Calculated properties

At the PBEsol on r²SCAN geometries level, the model's 3 Mo atoms bonded to seven Mo and two O in the electrode in a stack of amorphous Al2O3 between Mo(110) electrodes (remark: atoms' shifts narrowly missed their lab check; one small model of the interface; the stack has a lower, rebuilt form) shows a mean initial-state Mo 3d binding-energy shift (relative to the mean line inside the electrode) of 0.28 eV, a lowest initial-state Mo 3d binding-energy shift (relative to the mean line inside the electrode) of 0.22 eV and a highest initial-state Mo 3d binding-energy shift (relative to the mean line inside the electrode) of 0.32 eV.